DFT results

Q: What does r2SCAN+U with independent particles and r2SCAN+U's gap give for MnFe₂TiO₆ [Pna2₁]?
A: The polarization anisotropy of the absorption onset is 0.02 eV, the electronic contribution to the relative permittivity at the independent-particle level is 5.68, the abs. coeff. (589 nm) is 2.37 per μm and the theoretical maximum solar cell efficiency for a film 30 nm thick is 9.8 %.

Task: estimate the r2SCAN with independent particles and HSE06's gap result for Ga₅As₅H₅I₂BrCl₂ [P3m1].
Answer: polarization anisotropy of the absorption onset 2.20 eV, electronic contribution to the relative permittivity at the independent-particle level 5.81, theoretical maximum solar cell efficiency for a film 500 nm thick 23.1 % and abs. coeff. (589 nm) 1.10 per μm

Task: estimate the r2SCAN+U with independent particles and r2SCAN+U's gap result for Ti₂O₃ [Ibca].
Answer: polarization anisotropy of the absorption onset 0.13 eV, electronic contribution to the relative permittivity at the independent-particle level 6.20, abs. coeff. (589 nm) 14.04 per μm and theoretical maximum solar cell efficiency for a film 30 nm thick 5.7 %
As measured, Ti2O3 (R-3c) has an electronic permittivity of 31.2 (in the basal plane, IR reflectance oscillator fit).

Task: estimate the r2SCAN with independent particles and HSE06's gap result for SrHgB₂O₅ [P-1] (gap: HSE06, wavelength: 589, thickness: 500).
Answer: polarization anisotropy of the absorption onset 0.58 eV, abs. coeff. (589 nm) 0.00 per μm, theoretical maximum solar cell efficiency for a film 500 nm thick 0.0 %, electronic contribution to the relative permittivity at the independent-particle level 3.05 and νd 40.4

Q: What does r2SCAN+U with independent particles and r2SCAN+U's gap give for CaCu₂O₄ [I4₁/a]?
A: The polarization anisotropy of the absorption onset is 0.06 eV, the electronic contribution to the relative permittivity at the independent-particle level is 8.52 and the abs. coeff. (589 nm) is 28.30 per μm.

Q: What does r2SCAN with independent particles and HSE06's gap give for In₂GaAsSe₃ [P3m1]?
A: The polarization anisotropy of the absorption onset is 0.03 eV, the electronic contribution to the relative permittivity at the independent-particle level is 8.68, the theoretical maximum solar cell efficiency for a film 500 nm thick is 23.1 % and the abs. coeff. (589 nm) is 5.44 per μm.

Task: estimate the r2SCAN with independent particles and HSE06's gap result for GdAu₃O₆ [I4₁/a] (gap: HSE06, wavelength: 1064, thickness: 500).
Answer: polarization anisotropy of the absorption onset 0.01 eV, abs. coeff. (1064 nm) 0.00 per μm, theoretical maximum solar cell efficiency for a film 500 nm thick 2.3 %, electronic contribution to the relative permittivity at the independent-particle level 5.86 and νd 15.3

Task: estimate the r2SCAN with independent particles and HSE06's gap result for YZr₃Rh₃PtSb₄ [R3m].
Answer: polarization anisotropy of the absorption onset 0.25 eV, electronic contribution to the relative permittivity at the independent-particle level 14.64, theoretical maximum solar cell efficiency for a film 30 nm thick 9.5 % and abs. coeff. (589 nm) 1.44 per μm

Task: estimate the r2SCAN with independent particles and G0W0's gap result for lithium niobite (LiNbO₂) (gap: G0W0, wavelength: 1550, thickness: 500).
Answer: polarization anisotropy of the absorption onset 0.51 eV, abs. coeff. (1550 nm) 0.00 per μm, theoretical maximum solar cell efficiency for a film 500 nm thick 13.6 % and electronic contribution to the relative permittivity at the independent-particle level 7.72

Q: What does r2SCAN with independent particles and HSE06's gap give for Rb2HfO3 [P21] (gap: HSE06, wavelength: 470, thickness: 500)?
A: The polarization anisotropy of the absorption onset is 0.26 eV, the abs. coeff. (470 nm) is 0.00 per μm, the theoretical maximum solar cell efficiency for a film 500 nm thick is 0.0 %, the electronic contribution to the relative permittivity at the independent-particle level is 2.83 and the νd is 44.6.

Task: estimate the r2SCAN+rVV10 with independent particles and HSE06's gap result for KCdCl₃ [Pnma] (gap: HSE06, wavelength: 589, thickness: 500).
Answer: polarization anisotropy of the absorption onset 0.29 eV, abs. coeff. (589 nm) 0.00 per μm, theoretical maximum solar cell efficiency for a film 500 nm thick 0.0 %, electronic contribution to the relative permittivity at the independent-particle level 3.10 and νd 40.3

Task: estimate the r2SCAN+U with independent particles and r2SCAN+U's gap result for BaLaMoTcO₆ [Pc].
Answer: polarization anisotropy of the absorption onset 0.05 eV, electronic contribution to the relative permittivity at the independent-particle level 6.54, abs. coeff. (589 nm) 16.24 per μm and theoretical maximum solar cell efficiency for a film 30 nm thick 11.5 %

Q: What does r2SCAN+U with independent particles and HSE06's gap give for beta-MnO₂ [P4₂/mnm] (gap: HSE06, wavelength: 589, thickness: 500)?
A: The polarization anisotropy of the absorption onset is 0.49 eV, the abs. coeff. (589 nm) is 0.23 per μm, the theoretical maximum solar cell efficiency for a film 500 nm thick is 13.8 % and the electronic contribution to the relative permittivity at the independent-particle level is 7.93.

Task: estimate the r2SCAN with independent particles and HSE06's gap result for Al₂Te₃ [Cmc2₁] (gap: HSE06, wavelength: 589, thickness: 500).
Answer: polarization anisotropy of the absorption onset 0.64 eV, abs. coeff. (589 nm) 0.95 per μm, theoretical maximum solar cell efficiency for a film 500 nm thick 9.8 % and electronic contribution to the relative permittivity at the independent-particle level 7.49

Task: estimate the r2SCAN+rVV10 with independent particles and HSE06's gap result for Dy₉S₈F₁₁ [Imm2].
Answer: polarization anisotropy of the absorption onset 1.32 eV, electronic contribution to the relative permittivity at the independent-particle level 5.15, theoretical maximum solar cell efficiency for a film 500 nm thick 8.9 % and abs. coeff. (589 nm) 0.00 per μm

Task: estimate the r2SCAN with independent particles and G0W0's gap result for Mg₁₉BeSe₂₀ [P3m1] (gap: G0W0, wavelength: 589, thickness: 500).
Answer: polarization anisotropy of the absorption onset 0.96 eV, abs. coeff. (589 nm) 0.00 per μm, theoretical maximum solar cell efficiency for a film 500 nm thick 3.9 % and electronic contribution to the relative permittivity at the independent-particle level 5.32

Task: estimate the r2SCAN+U with independent particles and r2SCAN+U's gap result for CoVO4 [Cc].
Answer: polarization anisotropy of the absorption onset 0.04 eV

Q: What does r2SCAN+U with independent particles and r2SCAN+U's gap give for Nb₂V₄O₉ [P-3c1]?
A: The polarization anisotropy of the absorption onset is 0.08 eV, the electronic contribution to the relative permittivity at the independent-particle level is 9.37, the abs. coeff. (589 nm) is 46.61 per μm and the theoretical maximum solar cell efficiency for a film 50 nm thick is 22.1 %.

Q: What does r2SCAN+D4 with independent particles and HSE06's gap give for Ge4S5 [Cmcm]?
A: The polarization anisotropy of the absorption onset is 1.10 eV, the theoretical maximum solar cell efficiency for a film 500 nm thick is 25.6 %, the electronic contribution to the relative permittivity at the independent-particle level is 6.49 and the abs. coeff. (589 nm) is 11.59 per μm.

Q: What does r2SCAN+rVV10 with independent particles and HSE06's gap give for LiMgGa2AlTe4 [P21/c]?
A: The polarization anisotropy of the absorption onset is 0.95 eV, the electronic contribution to the relative permittivity at the independent-particle level is 7.62, the theoretical maximum solar cell efficiency for a film 500 nm thick is 22.5 % and the abs. coeff. (589 nm) is 4.68 per μm.

Q: What does r2SCAN+rVV10 with independent particles and HSE06's gap give for Mo₁₆S₃₁ [R3m] (gap: HSE06, wavelength: 589, thickness: 500)?
A: The polarization anisotropy of the absorption onset is 0.58 eV, the abs. coeff. (589 nm) is 4.43 per μm, the theoretical maximum solar cell efficiency for a film 500 nm thick is 27.2 % and the electronic contribution to the relative permittivity at the independent-particle level is 12.26.

Task: estimate the r2SCAN with independent particles and HSE06's gap result for Ca₂AuO₃ [C2/m].
Answer: polarization anisotropy of the absorption onset 1.04 eV, electronic contribution to the relative permittivity at the independent-particle level 6.09, theoretical maximum solar cell efficiency for a film 500 nm thick 14.5 % and abs. coeff. (589 nm) 0.00 per μm

Q: What does r2SCAN+U with independent particles and r2SCAN+U's gap give for SrLaTaVO₆ [Pc]?
A: The polarization anisotropy of the absorption onset is 0.06 eV, the electronic contribution to the relative permittivity at the independent-particle level is 5.78, the abs. coeff. (589 nm) is 33.88 per μm and the theoretical maximum solar cell efficiency for a film 30 nm thick is 11.8 %.

Q: What does r2SCAN+rVV10 with independent particles and HSE06's gap give for Na3Cu3SeS2 [Cmcm]?
A: The polarization anisotropy of the absorption onset is 2.53 eV, the electronic contribution to the relative permittivity at the independent-particle level is 6.01, the theoretical maximum solar cell efficiency for a film 500 nm thick is 31.5 % and the abs. coeff. (589 nm) is 5.47 per μm.